Computed values

Crystal & System & Functional & Remark & Result \\
\hline
m-HfO$_2$ & Cu–Mg complex (Cu$_{\mathrm{i}}$–Mg$_{\mathrm{Hf}}$), charge +1, atom: O with 1 Cu at 1.82 Å, 2 Hf at 2.16 to 2.23 Å and 1 Mg at 2.24 Å, 1.8 Å from the defect & r2SCAN meta-GGA & - & ground-state partial charge on oxygen from Bader analysis -1.16 e; Bader charge difference Δq of O (defective minus pristine crystal) 0.14 e \\
amorphous SiO2 with 4.1 F per nm² & surface O atom (bonded to 2 Si, and to Hf of the adsorbate; 0.5 Å below the adsorbate-free surface's top heavy atom) beside intact adsorbed Hf(NEt2)4, coverage 0.69 per nm² & r2SCAN on r2SCAN+rVV10 geometries & one small patch, and a learned potential made the glass; the surface is metastable, as it has a lower form & Bader effective charge of oxygen in the ground state -1.59 e; Bader charge of O with the core hole (hole charge included) -0.92 e \\